Calculated properties

compound & symmetry & functional & result \\
\hline
monoclinic ZrS$_{2}$Cl$_{2}$ & C2/m & r²SCAN+rVV10 & calculated least direct gap 1.65 eV \\
Cu2TeCl6 & R-3 & r²SCAN+rVV10 & calculated least direct gap 1.70 eV; calculated band gap with spin-orbit coupling 1.38 eV \\
triclinic CaNiO7P2 & P-1 & r²SCAN+U & calculated least direct gap 4.23 eV \\
triclinic AgCuBrCl$_{2}$ & P$\bar{1}$ & r²SCAN+rVV10 & calculated least direct gap 0.82 eV \\
monoclinic Ag$_{2}$CdGeTe$_{2}$Se$_{2}$ & C2 & r²SCAN+rVV10 & calculated least direct gap 0.33 eV; calculated band gap with spin-orbit coupling 0.22 eV \\
orthorhombic CrSeI & Cmcm & r²SCAN+rVV10 & calculated least direct gap 0.54 eV; calculated band gap with spin-orbit coupling 0.29 eV \\
parawollastonite (calcium metasilicate) & P2$_{1}$/c & DFT-r2SCAN & calculated least direct gap 5.63 eV \\
monoclinic C$_{20}$H$_{4}$F$_{10}$O$_{6}$ & P2$_{1}$/c & r²SCAN+rVV10 & calculated least direct gap 3.68 eV \\
rhombohedral Cu$_{2}$NiMn$_{3}$O$_{8}$ & R$\bar{3}$m & DFT-r2SCAN & calculated least direct gap 0.50 eV \\
trigonal palladium dioxide & P$\bar{3}$m1 & r²SCAN+rVV10 & calculated least direct gap 1.67 eV \\
KTl2TaBr8 & P-1 & r²SCAN+rVV10 & calculated least direct gap 1.19 eV; calculated band gap with spin-orbit coupling 1.07 eV \\
triclinic KScGe$_{2}$Br$_{8}$ & P$\bar{1}$ & r²SCAN+rVV10 & calculated least direct gap 2.99 eV \\